formula & system & functional & remark & harmonic free energy of adsorption at 10 Pa (200 °C) [eV] & harmonic free energy of adsorption at 10 Pa (300 °C) [eV] & harmonic free energy of adsorption at 10 Pa (400 °C) [eV] \\
\hline
Al(Me-amd)(CH₃)₂ adsorbed on Al/Ir-terminated IrAl(110) & Me-amd: N,N'-dimethylacetamidinate & r²SCAN+rVV10//rev-vdW-DF2 & the same calculation in rev-vdW-DF2 missed its lab check on binding energies & -0.50 & -0.15 & 0.19 \\
BH2N(C(CH3)(NCH3))(CH3) adsorbed on Ir(111) & - & r²SCAN+rVV10//rev-vdW-DF2 & the same calculation in rev-vdW-DF2 missed its lab check on binding energies; a bond is so stretched that an adsorbate may be little more than its pieces; some starts fell apart, so it may be short-lived & -1.94 & -1.59 & -1.26 \\
Hdmpd adsorbed on Ru(10-15) & Hdmpd: 2,4-dimethyl-1,3-pentadiene & r²SCAN+rVV10//rev-vdW-DF2 & the same calculation in rev-vdW-DF2 missed its lab check on binding energies & -2.25 & -1.96 & -1.66 \\
CHCCCH* on Mo(321) & - & RPBE//rev-vdW-DF2 & the same calculation in rev-vdW-DF2 missed its lab check on binding energies & -3.16 & -2.87 & -2.59 \\
CH₃CHCH₂ on Si-terminated MnP-type RhSi(011), axes b < a < c & - & optB88-vdW//rev-vdW-DF2 & the same calculation in rev-vdW-DF2 missed its lab check on binding energies & 0.33 & 0.61 & 0.88 \\
SiH₃CH₃ adsorbed on the Ni/Si-terminated NiSi(111) surface & - & rev-vdW-DF2 & this method missed its lab check on binding energies & 0.66 & 0.87 & 1.07 \\
Al(CH3)Cl2 adsorbed on Al/Rh-terminated RhAl(110) & - & optB88-vdW//rev-vdW-DF2 & the same calculation in rev-vdW-DF2 missed its lab check on binding energies; some starts fell apart, so it may be short-lived & -0.52 & -0.26 & -0.01 \\
CH3C(CH2)CH3 adsorbed on Mo/Si-terminated tetragonal MoSi2(110) & - & optB88-vdW//rev-vdW-DF2 & the same calculation in rev-vdW-DF2 missed its lab check on binding energies & 0.29 & 0.59 & 0.88 \\
TiBr₄–TiSi₂(131) adsorption system (Strukturbericht C54 substrate, Si/Ti termination, Miller indices in the a < b < c setting) & - & r²SCAN+rVV10//rev-vdW-DF2 & the same calculation in rev-vdW-DF2 missed its lab check on binding energies; some starts fell apart, so it may be short-lived & -2.40 & -2.13 & -1.86 \\
SiH₂I₂ adsorbed on the Co/Si-terminated CoSi₂(110) surface & - & r²SCAN+rVV10//rev-vdW-DF2 & the same calculation in rev-vdW-DF2 missed its lab check on binding energies & 0.25 & 0.51 & 0.77 \\
Al(CH3CH(CH2)CH3)2(acac) adsorbed on Al-terminated RuAl(100) & acac: acetylacetonate & r²SCAN+rVV10//rev-vdW-DF2 & the same calculation in rev-vdW-DF2 missed its lab check on binding energies & -1.27 & -0.92 & -0.57 \\
C2H2 adsorbed on W(110) & - & r²SCAN+rVV10//rev-vdW-DF2 & the same calculation in rev-vdW-DF2 missed its lab check on binding energies & -3.75 & -3.49 & -3.23 \\